DFT results

r2SCAN meta-GGA gives the (110) face of Pb₃InRu₄O₁₄ (space group C2, No. 5) a surface formation energy of 0.9 J/m². r2SCAN+rVV10 predicts that the (201) face of CuIrTe₂ (space group Pnnm, No. 58) has a surface formation energy of 0.6 J/m². r2SCAN meta-GGA predicts that the (213) face of BeZnGe₂As₄ (space group I4̄, No. 82) (remark: may be polar) has a surface formation energy of 0.9 J/m². r2SCAN+rVV10 predicts that the (0001) surface of Li10Ca2Te3Se4 (space group P-3m1) has a surface formation energy of 0.4 J/m². r2SCAN+D4 gives the (112̄0) face of AgTe (space group P3̄m1, No. 164) a surface formation energy of 0.2 J/m². r2SCAN meta-GGA gives the (201) face of Cd₂InO₂(BO₃) (space group Pbam, No. 55) a surface formation energy of 0.9 J/m². r2SCAN meta-GGA gives the (110) face of ThB₄O₈ (space group C2/m, No. 12) a surface formation energy of 0.8 J/m². r2SCAN meta-GGA predicts that the (0001) surface of TiAsS2 (space group P-3m1) has a surface formation energy of 0.0 J/m². r2SCAN meta-GGA predicts that the (10-12) surface of WSi2P2 (space group P63/mmc) has a surface formation energy of 1.5 J/m². r2SCAN meta-GGA predicts that the (110) face of CaGeO₃ garnet has a surface formation energy of 1.5 J/m². r2SCAN meta-GGA predicts that the (120) face of wurtzite-derived ZnTiN₂ has a surface formation energy of 1.8 J/m². r2SCAN+rVV10 gives the (100) face of ordered HgSe₀.₂₅S₀.₇₅ (space group Pmn2₁, No. 31) a surface formation energy of 0.3 J/m². r2SCAN meta-GGA gives the (001) face of K₂Li₃GaSe₄ (space group Ibam, No. 72) (remark: may be polar) a surface formation energy of 0.9 J/m². r2SCAN meta-GGA gives the (001) face of ordered In₀.₅Ga₀.₅N (space group P4̄m2, No. 115) a surface formation energy of 2.9 J/m². r2SCAN meta-GGA predicts that the (021) face of B₃AsP₂ (space group Cc, No. 9) (remark: may be polar) has a surface formation energy of 1.9 J/m². r2SCAN meta-GGA gives the (210) face of Heusler Co₂FeGa a surface formation energy of 2.5 J/m².